Crystal, Space group, Functional, Remark, Result
Tl3SmY2Se6 (thallium samarium yttrium selenide), C2/m, HSE06, 4f levels left out, computed least direct gap 2.25 eV; computed band gap with spin-orbit coupling 1.71 eV; computed least direct gap with spin-orbit coupling 2.05 eV
TlBa2YO5, Cmc21, HSE06, -, computed least direct gap 2.49 eV; computed band gap with spin-orbit coupling 2.49 eV; computed least direct gap with spin-orbit coupling 2.49 eV
Ni2O(SO4), C2/m, HSE06, -, computed least direct gap 3.99 eV
RbMn(NO2)3, R3, HSE06, -, computed least direct gap 3.99 eV